DFT results

r²SCAN run on CaNb2Ga4 [I4/mmm, tetragonal] finished: Ga–Ga nearest-neighbor distance = 2.72 Å, Nb–Nb nearest-neighbor distance = 2.75 Å, dNN(Ca–Ga) = 2.89 Å
r²SCAN run on La2RhAu3Al4 [P-4m2, tetragonal] finished: dNN(Au–Al) = 2.53 Å, dNN(Rh–Al) = 2.53 Å, dNN(La–Au) = 3.35 Å